Calculated properties

Q: What does r2SCAN+rVV10 give for one adsorbed Co atom on an Ag(110) substrate?
A: The nearest-neighbor Ag distance at the saddle point of the minimum-barrier hop is 2.52 Å, the hTS of the easiest hop (zero at the clean surface's outermost atom) is 0.94 Å, the Bader charge at the saddle point of the lowest-barrier hop is 0.22 e and the abs(μ_spin) on the adatom (Hirshfeld, easiest-hop saddle) is 2.11 μ_B.